According to r2SCAN, a (110)-oriented surface of Zr$_3$Fe$_2$Cu (P4/mmm, No. 123) (slab thickness = 8.8 Å) has a nearest-neighbor distance averaged over all atoms of 2.605 angstrom, a film thickness t from the outermost nuclear positions of 6.848 angstrom and a separation of the closest pair of atoms of 2.475 angstrom.
According to r2SCAN, a sheet of TaWMo3S10 (Cm) (2 layers) has an electronic DOS in a window of about ±0.2 eV centered on the Fermi energy of 0.238 states/eV per atom.